Computed values

| compound | case | functional | remark | core-level Ir 4f7/2 binding energy (from the Fermi level, calibrated to one measured line) [eV] | core-level Ir 4f7/2 binding-energy shift (relative to the substrate's own line) [eV] |
|---|---|---|---|---|---|
| adsorbate-free Ir (111) facet | surface Ir atom (bonded to 9 Ir, and to F of the adsorbate; level with the adsorbate-free surface's top heavy atom; one of 3 alike) beside reacted ClF3 (split into Cl (on Ir) and 3 × F (on Ir)), surface coverage 0.98 nm⁻² | RPBE ΔSCF on r2SCAN+rVV10 geometries | its lab check passed, but had no case like this; other products may be lower | 60.93 | 0.13 |